DFT results

Formula	Symmetry	System	Method	Remark	Result
Fe3Ni	Fm-3m	-	r²SCAN	-	volume per atom 11.6 Å^3/atom
La$_5$N$_4$	I4/m, tetragonal	-	r²SCAN	-	{001} Wulff area fraction 21.6 %
Ba$_4$Nb$_2$O$_9$	P6$_3$/m, hexagonal	-	r²SCAN	-	shallow-donor binding energy in the hydrogenic effective-mass approximation 110.1 meV; orbit radius of a donor electron in the hydrogenic model 4.14 angstrom; static relative permittivity ε$_r$ screening a point charge 17.6
PdCu$_3$Au$_4$	P4/mmm, tetragonal	-	r²SCAN	-	volume per atom 14.9 Å^3/atom
SrIn2As2	P63/mmc	-	r²SCAN	-	formation energy -0.81 eV per atom
Ba$_5$Zn$_6$	Cmmm, orthorhombic	-	r²SCAN	-	volume per atom 33.2 Å^3/atom
Ag$_3$V$_4$O$_{12}$	P2/c, monoclinic	-	r2SCAN+U	-	computed direct band gap 0.29 eV
La2Zn5Al	Cmcm	(131) surface	r2SCAN+rVV10	-	surface energy 1.32 J/m^2
Nb2O2(Se2O5)(SeO3)2	Pc	-	r2SCAN+rVV10	-	ρ 4.40 g/cc; decomposition energy ΔE$_d$ (compound minus competing phases) -14 meV atom⁻¹; cohesive energy (E$_{coh}$) 4.80 eV per atom
half-Heusler yttrium palladium bismuthide	F-43m, cubic	-	r²SCAN	-	ρ 8.99 g/cc; decomposition energy ΔE$_d$ (compound minus competing phases) -144 meV atom⁻¹; cohesive energy (E$_{coh}$) 4.55 eV per atom
Bi$_2$SeS$_2$	R3m, rhombohedral	-	r2SCAN+D4	-	bulk modulus B$_0$ 32 GPa
Zr$_4$Cu$_2$In$_5$	P2/m, monoclinic	(10-3) slab	r²SCAN	-	surface energy 1.34 J/m^2
Zr$_5$CuPb$_3$	P6$_3$/mcm, hexagonal	-	r²SCAN	-	formation energy -0.39 eV per atom
bismuth nickel manganese oxide (Bi$_2$NiMnO$_6$)	C2/c, monoclinic	-	r2SCAN+U+rVV10	-	shear modulus of elasticity 74 GPa; E-modulus 190 GPa
TmCoGe2	Cmcm	-	r²SCAN	4f moments left out	magnetization M 0.00 Bohr magnetons per atom
brownmillerite-type C2A	-	-	HSE	-	computed energy gap 5.31 eV
KTP-type silver titanyl phosphate	-	-	HSE	-	magnetization M 0.00 Bohr magnetons per atom
GdSn3	Pm-3m	-	r²SCAN	-	bulk modulus B$_0$ 62 GPa
PdTlAs	C2/m, monoclinic	-	r²SCAN	-	magnetization M 0.00 Bohr magnetons per atom
ErHg$_2$Sn	P4/mmm, tetragonal	-	r2SCAN+rVV10	-	formation energy -0.47 eV per atom
ScInIrO$_6$	P321, trigonal	-	r²SCAN	-	formation energy -1.88 eV per atom
HoFe6Ge6	Cmcm	-	r²SCAN	4f moments left out	largest atomic magnetic moment 2.54 μ_B; net magnetization 0.00 T; absolute DOS spin polarization at E$_F$ 0.00 %; energy advantage of parallel spin alignment over the best alternative arrangement -14 meV per magnetic atom
Co$_7$NiSi$_{16}$	Fm-3m, cubic	dilute Al impurity	r²SCAN	-	enthalpy of solution of Al -0.14 eV; enthalpy of solution of Al at saturation 0.23 eV; Al solute misfit volume ΔV 3.1 Å^3
Sc$_2$OsZn	Fm-3m, cubic	(111) slab	r²SCAN	-	surface energy 1.63 J/m^2
YAl$_3$N$_4$	Cm, monoclinic	-	r²SCAN	-	magnetization M 0.00 Bohr magnetons per atom
aluminium orthovanadate (AlVO$_4$)	Cmcm, orthorhombic	-	HSE	-	volume per atom 10.8 Å^3/atom
Ba4Pd	P2/m	-	r²SCAN	-	shear modulus of elasticity 5 GPa; E-modulus 12 GPa
Ag$_2$HgSiTe$_3$S	Cm, monoclinic	(001) slab	r2SCAN+rVV10	may be polar	surface energy 0.63 J/m^2
ordered ScGa$_{0.5}$Al$_{0.5}$	Fm-3m, cubic	(100) slab	GGA-PBEsol	-	surface energy 1.61 J/m^2
Hf$_{15}$ReO$_{32}$	P1, triclinic	-	HSE	-	computed energy gap 3.22 eV
K2CuNbSe4	Fddd	-	the study of doping limits (r2SCAN+rVV10, against HSE06's band edges)	-	depth of the n-type pinning level below the bottom of the conduction band 0.34 eV; p-type Fermi-level pinning energy above the valence-band maximum -0.22 eV; lower of the n-type and p-type doping limits -0.22 eV
YRhGe$_2$	Immm, orthorhombic	-	r²SCAN	-	computed energy gap 0.00 eV